Computed values

With r2SCAN+rVV10, we obtain for Pt2IrO6 (C2/m) (at 300 K) a phonon thermal conductivity (κph) of 110 W/(m·K), a monoisotopic lattice thermal conductivity of 110 W/(m·K), a κL at 100 nm grain size of 44 W/(m·K), a lattice thermal diffusivity (D_lat) of 43 mm²/s, a heat capacity at constant volume (Cv) of 2.51 MJ/(m³ K) and a specific-heat-weighted anharmonic phonon linewidth in percent of frequency of 0.27.
Calculations on BaSc2S4 (Pnma) (at 300 K) with r2SCAN yield a κL,a of 2.7 W/(m·K), a lattice thermal conductivity κl in the b direction of 5.3 W/(m·K) and a c-axis lattice thermal conductivity of 2.3 W/(m·K).